compound & system & functional & remark & result \\
\hline
bare Pt(111) & ordered monolayer of the phosphonic acid C6H2F5O3P (R-PO(OH)2 → RPO3H* + ½ H2, R = pentafluorophenyl), 4.28 molecules per nm², 2 per cell & rev-vdW-DF2 & this kind of calculation missed its lab check; such changes were mostly too negative & ΔWF upon coating -0.44 eV \\
amorphous indium zinc oxide with an atomic In:Zn ratio of 1:2 & 12 O atoms (those within 4 Å of the defect) at an O vacancy holding one H (charge +1; as H on metal; the missing O was bonded to 2 In and 1 Zn; nearest metals Zn at 1.8 Å, In at 2.0 Å, In at 2.3 Å, In at 3.2 Å and Zn at 3.5 Å) & r²SCAN & not checked against measurements; a learned potential made the glass; without the cell's charged background, about 0.2 eV higher per unit of positive charge & average initial-state O 1s core-level binding energy shift relative to the same atoms in the defect-free structure 0.15 eV \\